Calculated properties

ordered Sr$_{0.5}$Ca$_{0.5}$ [P4/mmm, no. 123], neutral Sr vacancy, Sr-rich limit, 32-atom supercell
functional: PET-OMat-S (machine-learned potential)
defect formation enthalpy ΔH$_{f}$: 0.93 eV

rock-salt NaCl [Fm-3m]
functional: LDA
K$_{0}$: 32 GPa
measured: bulk modulus = 24 GPa (rock salt)

Hf3ZrAl12 [Amm2]
functional: r²SCAN
D$_{calc}$: 5.831 g/cc
mean nearest-neighbour (NN) spacing: 2.811 angstrom
a-axis lattice constant: 5.630 angstrom
b lattice parameter: 5.629 angstrom
unit-cell edge length c: 17.09 angstrom
average distance between Zr and its 12 nearest neighbours: 2.892 angstrom

Ge2CO2 [I-4m2], sheet, 1 layer
functional: PBE+D3
electron affinity (EA): 5.94 eV

Al$_{5}$InN$_{6}$ (10$\bar{1}$0) [P31m, no. 157], thickness t = 14.4 Å
functional: PBE
theoretical band gap: 2.44 eV

In$_{3}$PAsSb (010) [Cm, no. 8], thickness t = 6.6 Å
functional: PBE
specific surface energy: 0.47 J/m^2

Mo$_{3}$TlTe$_{3}$ (10$\bar{1}$0) [P6$_{3}$/m, no. 176], thickness t = 8.4 Å
functional: rSCAN
E$_{vac}$ − E$_{F}$: 3.79 eV

SnSiGe2 [P3m1], Bi substituting for Sn (site 3 of 3), 1 in 9
functional: PBEsol
a-axis lattice constant: 4.150 angstrom
unit-cell edge length c: 20.26 angstrom
average bond length at the dopant site (4 nearest neighbors): 2.713 angstrom
relative change in mean atomic volume: 1.294 %